Computed values

Crystal & Space group & System & Functional & out-of-plane strain normal to (0001) [%] \\
\hline
ZrNb2SeTe5 & P3m1, No. 156 & under biaxial strain of -2.4% in the (0001) plane & r2SCAN+D3(BJ) & 1.623 \\
Ge6SiC & P3m1 & -2.4% biaxial strain in the (0001) plane & r2SCAN meta-GGA & 0.812 \\
Ge7Si4C3 & R3m & +0.8% biaxial strain in the (0001) plane & r2SCAN meta-GGA & -0.277 \\
Zr2Pt2Se5Te3 & P3m1 & +2.4% biaxial strain in the (0001) plane & r2SCAN+D3(BJ) & -2.292 \\